amorphous Si32.6B5.4Al3.8O16.9N41.4
functional: r²SCAN+rVV10
remark: a learned potential made the glass
optical dielectric constant: 3.50
εs: 7.21

amorphous Sb37Te63
functional: r²SCAN+rVV10
remark: a learned potential made the glass
optical dielectric constant: 20.5
εs: 64.7

amorphous Si23.9La14O48.4N13.7
functional: r²SCAN+rVV10
remark: a learned potential made the glass
optical dielectric constant: 3.48
εs: 13.5

amorphous Ti3.3Te30O66.7
functional: r²SCAN+rVV10
remark: a learned potential made the glass
optical dielectric constant: 4.62
εs: 27.0

amorphous Hf18.3Ti15O66.7
functional: r²SCAN+rVV10
remark: a learned potential made the glass
optical dielectric constant: 4.84
εs: 24.1

amorphous Zr46Sc22Hf18Al14 oxide
functional: r²SCAN+rVV10
remark: a learned potential made the glass
optical dielectric constant: 4.33
εs: 20.0

amorphous germanium-arsenic-selenium (24 at.% Ge, 37 at.% As and 39 at.% Se)
functional: r²SCAN+rVV10
remark: a learned potential made the glass
optical dielectric constant: 9.93
εs: 13.4

amorphous Si58Sr35Ba7 oxide
functional: r²SCAN+rVV10
remark: a learned potential made the glass
optical dielectric constant: 2.60
εs: 8.24

amorphous Zr76Al24 oxide
functional: r²SCAN+rVV10
remark: a learned potential made the glass
optical dielectric constant: 4.35
εs: 20.5

amorphous Te20.9O66.9W5.7Na4.2Nb2.4
functional: r²SCAN+rVV10
remark: a learned potential made the glass
optical dielectric constant: 4.30
εs: 23.5

amorphous Si26.5Al13.6O32.9N27
functional: r²SCAN+rVV10
remark: a learned potential made the glass
optical dielectric constant: 3.21
εs: 7.60

amorphous Hf31.1La2.7O66.2
functional: r²SCAN+rVV10
remark: a learned potential made the glass
optical dielectric constant: 4.43
εs: 21.6

amorphous Ta23.5Ti3.8Si2.1O70.6
functional: r²SCAN+rVV10
remark: a learned potential made the glass
optical dielectric constant: 4.20
εs: 18.8

amorphous Al16.6Si10.5Mg7.7Sr5.7O59.4
functional: r²SCAN+rVV10
remark: a learned potential made the glass
optical dielectric constant: 2.64
εs: 7.97

amorphous Zn13.8In12.2Zr10.2Ga4.5O59.3
functional: r²SCAN+rVV10
remark: a learned potential made the glass
optical dielectric constant: 4.29
εs: 18.0

amorphous Zr12.8Hf9.3Al8.2Y5.3O64.4
functional: r²SCAN+rVV10
remark: a learned potential made the glass
optical dielectric constant: 4.04
εs: 18.7